DFT results

1. Ga4HgSb4Se (space group R3m, #160): r2SCAN+rVV10 DOS at the Fermi level (SOC included) 0.001 per eV per atom
2. GaHg2CuS4 (space group I-4, #82), Ga_{Cu}, in the growth that favours it most: r2SCAN with HSE06 band edges (remark: further charges may be stable) formation energy in the +2 charge state with the Fermi level at the valence band maximum -1.06 eV, formation energy in the +1 charge state with the Fermi level at the valence band maximum -0.10 eV, formation energy in the 0 charge state with the Fermi level at the valence band maximum 0.87 eV
3. Zn2SeS (space group P-4m2, #115), N_{S}, in the growth that favours it most: r2SCAN with HSE06 band edges formation energy in the +1 charge state with the Fermi level at the valence band maximum 3.12 eV, formation energy in the 0 charge state with the Fermi level at the valence band maximum 2.90 eV, formation energy in the -1 charge state with the Fermi level at the valence band maximum 3.00 eV
4. AlN (aluminum nitride) (space group P4_2/mnm, #136), Ti_{Al}: r2SCAN with HSE06 band edges unpaired-spin count for q = +1 0.00, unpaired-spin count for q = 0 1, unpaired-spin count for q = -1 2
5. (Ba0.1Sr0.9)2CuO3 (space group Immm, #71), random solid solution: HSE06 hybrid DFT theoretical VBM–CBM gap 3.07 eV
6. Ga4HgAs4Se (space group R3m, #160), v_{Se}: r2SCAN+rVV10 with HSE06 band edges unpaired-spin count for q = 0 0.00, unpaired-spin count for q = -1 1, unpaired-spin count for q = -2 0.00
7. Ta3FeS6(10-10) slab (space group P6_322, #182), outermost layer Ta2S4, subsurface FeTa2S4: r2SCAN meta-GGA workfunction 4.38 eV
8. Zn7CdSe8 (space group F-43m, #216): r2SCAN meta-GGA formation enthalpy -0.83 eV atom⁻¹
9. CoFeO5P(001) slab (space group Pnma, #62), outermost layer 2 O, subsurface Fe, from the bulk band edges: HSE06 hybrid DFT ionization potential 7.18 eV
10. chalcopyrite GaCuSe2, Tm on the Cu site, growth conditions most conducive to defect formation: r2SCAN with HSE06 band edges (remark: further charges may be stable) E_form (EF at midgap) 2.39 eV
11. BeHgS2(102) slab (space group I-42d, #122), outermost layer S, subsurface Hg2Be2S2: r2SCAN meta-GGA surface energy per unit area 0.41 J/m²
12. Ag4HgGe2S7 (space group Cc), self-trapped hole: r2SCAN meta-GGA (remark: no self-trapped carrier was found) trapping energy E_trap 0.00 eV
13. Fe2Al3Si3 (space group P21/c), dilute C solute on Si's site: r2SCAN meta-GGA heat of solution ΔH_sol at the solubility limit 3.09 eV, solute misfit volume -9.2 Å³ per solute atom
14. PbUO2(SeO3)2 (space group Pmc21), Nb on U's site: r2SCAN with HSE06 band edges (remark: further charges may be stable) unpaired-spin count for q = +2 1, unpaired-spin count for q = 0 1, unpaired-spin count for q = -1 0.00
15. NpS2I2 (space group C2/m, #12): r2SCAN+rVV10 Np spin moment magnitude (with SOC) 2.85 μ_B
16. Ag2Mg10Y(010) slab (space group Fmmm, #69), outermost layer half a plane of Ag, subsurface 2 Mg: r2SCAN meta-GGA surface energy per unit area 0.96 J/m²
17. Ba2Si3O8 (dibarium trisilicate) (space group P2_1, #4), hole trapped by its own lattice distortion: r2SCAN meta-GGA trapping energy E_trap 1.18 eV, level energy relative to the VBM (E − E_VBM) 2.67 eV, strain energy of the distorted lattice 1.49 eV
18. CuO2F3(10-2) slab (space group P2/m, #10), outermost layer half a plane of Cu, subsurface OF: r2SCAN+rVV10 energy of occupied surface states above the valence band maximum 0.11 eV, isotropic surface stress f (tensile positive) 0.1 N/m
19. Ca2GeS4(110) slab (space group Pnma, #62), outermost layer S, subsurface S: r2SCAN+rVV10 energy of occupied surface states above the valence band maximum 1.84 eV, bulk CBM minus lowest unoccupied surface-state energy 0.13 eV, isotropic surface stress f (tensile positive) 0.4 N/m
20. 8H-zinc sulphide (space group P6_3mc, #186), P_{S}, site 2b at 1/3 2/3 0.22, in the growth that favours it most: r2SCAN with HSE06 band edges formation energy in the 0 charge state with the Fermi level at the valence band maximum 1.22 eV, formation energy in the -1 charge state with the Fermi level at the valence band maximum 2.31 eV
21. TaTi15O32(100) slab (space group P-4m2, #115), outermost layer Ti4O8, subsurface Ti3TaO8: r2SCAN+U workfunction 3.94 eV
22. chalcopyrite lithium aluminum telluride, Li_{i}, in the growth that favours it most: r2SCAN+rVV10 with HSE06 band edges (remark: further charges may be stable) formation energy in the +1 charge state with the Fermi level at the valence band maximum -0.82 eV
23. W2SeS3(0001) slab (space group P-6m2, #187), outermost layer S, subsurface W, S, S, W, S and S, from the bulk band edges: HSE06 hybrid DFT E_vac − E_CBM 3.99 eV
24. hexagonal chromium disilicide(10-11) slab, outermost layer half a plane of Si, subsurface Si, from the bulk band edges: r2SCAN meta-GGA ionization potential 4.60 eV
25. ZrSr2O4 (space group Pbam, #55), v_{O}, site 4g at 0.21 0.05 0: DD-RSH-CAM (remark: further charges may be stable) transition level ε(2+/+) measured from the VBM 4.17 eV, transition level ε(2+/+) measured down from the CBM 2.38 eV, transition level ε(+/0) measured from the VBM 5.13 eV, transition level ε(+/0) measured down from the CBM 1.42 eV
26. Sc7AsS5(001) slab (space group Cmcm, #63), outermost layer half a plane of S, subsurface Sc: r2SCAN meta-GGA workfunction 3.93 eV
27. γ-TeO2 (space group P212121), Cl on O's site, site 4a at 0.17 0.25 0.22: r2SCAN with HSE06 band edges ZPL for capture of a valence-band hole (initial charge state 0) 2.86 eV, Franck-Condon shift dFC for capture of a hole by a center of charge 0 1.07 eV, mean phonon energy ħω for hole capture at q = 0 38 meV, lower limit of the Huang-Rhys parameter for hole capture at q = 0 28.1, classical nonradiative hole-trapping barrier (defect charge 0 before capture) 0.76 eV, luminescence peak if a centre of charge 0 captures a hole radiatively 1.80 eV
28. VTiSr3O7 (space group I4mm, #107), Va_{Ti}^×, Ti-rich: r2SCAN+U E_form 8.60 eV
29. BaMg3(CO3)4 (space group R32), O vacancy, site 18f at 0.01 0.22 0.2, in the growth that favours it most: r2SCAN with HSE06 band edges (remark: further charges may be stable) formation energy in the +2 charge state with the Fermi level at the valence band maximum -2.92 eV, formation energy in the +1 charge state with the Fermi level at the valence band maximum -0.05 eV, formation energy in the 0 charge state with the Fermi level at the valence band maximum 2.20 eV, formation energy in the -1 charge state with the Fermi level at the valence band maximum 7.63 eV
30. Hf2BaO5 (space group C2/m, #12), Hf_{i}: r2SCAN with HSE06 band edges (remark: further charges may be stable) unpaired-spin count for q = +4 0.00, unpaired-spin count for q = +3 1, unpaired-spin count for q = +2 0.00
31. Al4SbAs3(110) slab (space group P-43m, #215), outermost layer Al2As2, subsurface Al2SbAs, from the bulk band edges: r2SCAN+rVV10 E_vac − E_CBM 4.28 eV
32. CdCu4Ho(100) slab (space group F-43m, #216), outermost layer half a plane of Cu, subsurface Cd and, on the other side, outermost layer half a plane of Cu, subsurface Ho: r2SCAN meta-GGA avg. surface energy γs 1.59 J/m², mean tensile surface stress τ (in-plane average) 1.3 N/m